First-principles data

interface of BiInO$_{3}$ with LaScO$_{3}$, strained to BiInO$_{3}$ (001) by a dielectric-dependent hybrid+SOC (remark: this method failed a lab check: barrier for electrons) -> conduction band offset of LaScO$_{3}$ with respect to BiInO$_{3}$ 1.799 eV